Computed values

| Compound | Space group | Theory | Remark | Formation energy referenced to the P2 phases of HfTiV2O8 and HfTiMo2O8 [meV/atom] |
|---|---|---|---|---|
| HfTiVMoO8 | #3 | MACE-MPA-0 (machine-learned potential) | doubtful: the cell and its end members may not have kept one structure | -10.46 |